DFT results

The (120) surface of Sr3CaB8O16 in P-1 was studied in r²SCAN, where its surface energy equals 0.70 J/m2.
The (111) surface of ordered Hg0.5Cd0.5In in P4/mmm, no. 123 was studied in r²SCAN, where its surface energy equals 0.34 J/m2.
The (201) surface of Cd5GeAs2S4 in P-4m2, no. 115 was studied in r²SCAN, where its surface energy equals 0.51 J/m2.
Within r²SCAN, the (110) surface of Ta4Co4AlGe3 in P-43m, no. 215 (spin polarisation off) is found to have a surface energy of 2.62 J/m2.
Within r2SCAN+rVV10, the (201) surface of CsAgCdTeSe in Pnma (remark: may be polar) is found to have a surface energy of 0.43 J/m2.
The (11-1) surface of patronite VS4 in C2/c was studied in r2SCAN+rVV10, where its surface energy equals 0.16 J/m2.
The (10-14) surface of CaHf3Pt3CuSn3Sb in R3m, no. 160 was studied in r²SCAN (remark: may be polar), where its surface energy equals 1.60 J/m2.
The (101) surface of SrWO4 in I4_1/amd, no. 141 was studied in r2SCAN+rVV10, where its surface energy equals 0.66 J/m2.